Computed values

r²SCAN+rVV10 gives the etch step (*Si)2SiF2 + Br2(g) → (*Si)SiBrF2 + *SiBr (Br2 breaking the Si-Si back bond; once the site has reacted with 1 F2) on (2×1) Si(100) with one fluorine atom chemisorbed on each atom of the surface dimers (1.18 nm² cell) a length of the shorter of the two Si-Br bonds formed, in the product of 2.23 Å and a d_FS(Si-Br), longer of two new bonds of 2.31 Å.